Calculated properties

1. zircon-type YPO$_4$, nitrogen substitutional on oxygen (N$_\text{O}$), 1-in-24 replacement: PBEsol substitution energy 5.29 eV
2. β-BeO, neutral oxygen vacancy (V$_\text{O}$), beryllium-rich, 32 atoms/cell: PBEsol+D3(BJ) (remark: doubtful: it includes the strain energy of another functional's geometry) defect formation energy 2.11 eV
3. (010)-oriented monoclinic Pt$_2$GeSi surface in P2$_1$/m, film thickness 3.7 Å: PBE work function 4.84 eV
4. orthorhombic Ag$_3$Zn$_3$Sn$_2$ in Pmm2: r2SCAN lattice constant a 4.473 Å, lattice constant b 5.949 Å, lattice constant c 5.609 Å
5. (110)-oriented L10 NiCu surface in P4/mmm, film thickness 7.0 Å: PBEsol mean distance to the nearest neighbour 2.429 Å, distance between the film's outermost nuclei 5.262 Å, shortest distance between two atoms 2.402 Å
6. (100)-oriented tetragonal LaNi$_2$Ge$_2$ surface in I4/mmm, film thickness 4.2 Å: AM05 work function 3.65 eV
7. trigonal TiSSe in P3m1, two-dimensional crystal, 2-layer-thick film: PBEsol density of states within about 0.2 eV of the Fermi level 0.253 states/eV per atom
8. TiNbO4 in I-4m2: PBEsol (remark: doubtful) density of states within about 0.4 eV of the Fermi level 0.500 states/eV per atom, spin polarisation near the Fermi level 40.85 %
9. monoclinic MoSSe in C2/m: HSE06@PBE calculated smallest direct gap 1.804 eV
10. hexagonal ScRuP in P-62m, neutral antisite scandium on the ruthenium sublattice (Sc$_\text{Ru}$), 27-atom supercell: LDA density of states within about 0.4 eV of the Fermi level 0.422 states/eV per atom
11. Nb3S3TeSe2, sheet: LDA (remark: doubtful: the average over energy may be far from the value at the Fermi level itself, and can even change the other way) density of states within about 0.4 eV of the Fermi level 0.716 states/eV per atom
12. orthorhombic ZrO$_2$ in Pca2$_1$, neutral oxygen vacancy (V$_\text{O}$) (4-fold site), oxygen-rich, 24 atoms/cell: SevenNet-0 (machine-learned potential) defect formation energy 6.09 eV